Calculated properties

Calculations on MnCdTe2 in R3m with DFT (PBE) (remark: not the ground state) yield a maximum local spin moment of 4.165 μ_B.
With DFT-LDA, we obtain for NaCrSe2 in R-3m (-1.5% uniaxial strain along [1-100]) a maximum local spin moment of 3.301 μ_B. In experiments on unstrained NaCrSe2 (R-3m), the ordered moment is 2.3 μB (for Cr, neutron diffraction).
Calculations on CdMnS2 in Cm (-2.4% uniaxial strain along [010]) with HSE06 hybrid DFT yield a maximum local spin moment of 4.404 μ_B.
Calculations on GeMn2O4 in Fd-3m with AM05 (remark: not the ground state) yield a maximum local spin moment of 4.455 μ_B.